DFT results

r2SCAN+rVV10 predicts that Ti7OsS24 in Cm has a net magnetization of 0.0 μB per atom.
r2SCANh predicts that Zn8GaO5(BO3)2(OH)3 in C2 has a net magnetization of 0.0 μB per atom.
r2SCAN+U gives CrTi2F9 in Cm a net magnetization of 0.1 μB per atom.
DFT (r2SCAN) predicts that Sr2AgZn in Amm2, orthorhombic has a net magnetization of 0.0 μB per atom.